Computed values

[DFT-PBEsol] N1 O1 Zr6 in R3̄: mean atomic volume = 17.6 Å^3/atom
[DFT-PBEsol] Fe1 Ge1 Mn2 in P4/mmm: mean atomic volume = 11.6 Å^3/atom